{"formula": "monoclinic HfO2", "case": "Co_Hf center", "xc": "DD-RSH-CAM", "remark": "this method missed its lab check on levels", "zero phonon line (electron capture at charge -1) [eV]": 3.98, "relaxation energy (electron capture at charge -1) [eV]": 1.23, "mean phonon energy (electron capture at charge -1) [meV]": 74, "lower bound on the Huang Rhys factor (electron capture at charge -1)": 16.6, "classical barrier to nonradiative capture (electron capture at charge -1) [eV]": 1.54, "emission peak if radiative (electron capture at charge -1) [eV]": 2.75}
{"formula": "(101) surface of α-cristobalite SiO2 with a single-silanol density of 4.9 nm⁻²", "case": "Cl atom (bonded to Ta; Cl-Ta 2.25 Å) of intact adsorbed TaCl5, coverage 0.61 per nm²", "xc": "r2SCAN ΔSCF on r2SCAN+rVV10 geometries", "remark": "its lab check passed, but had no case like this", "core-level Cl 2p3/2 binding energy (from the vacuum level of the adsorbate-free surface, calibrated to one measured line) [eV]": 205.32}
{"formula": "short-circuited MoN(0001)/Ga0.67Sc0.33N(0001)/MoN(0001) capacitor with a wurtzite film and Mo-terminated electrodes", "case": "8 cation planes thick, ordered alloy with zigzag chains of the rarer cation, NiAs-type MoN strained to fit the film, single domain", "xc": "LDA on r2SCAN+rVV10 geometries", "remark": "the same calculation in HSE06 missed its lab check; an interface reacted", "electron barrier (interface that the polarization points away from) [eV]": 0.94, "electron barrier (interface that the polarization points toward) [eV]": 0.93, "hole barrier (interface that the polarization points away from) [eV]": 2.11, "hole barrier (interface that the polarization points toward) [eV]": 2.12}
{"formula": "o-phase Hf0.5Zr0.5O2(100) on an amorphous SiO2 layer", "case": "O atom (bonded to 1 H at 0.97 Å, 1 Zr at 2.13 Å and 1 Hf at 2.18 Å; bonded to the added H; 1.1 Å into the orthorhombic Hf0.5Zr0.5O2 from the interface) at interstitial H (charge +1; 0.4 Å into the orthorhombic Hf0.5Zr0.5O2 from the interface) in a stack", "xc": "HSE06 ΔSCF", "remark": "atoms' shifts narrowly missed their lab check; one small model of the interface; the alloy is an ordered stand-in", "core-level O 1s binding-energy shift (relative to the same atom without the defect) [eV]": 2.37}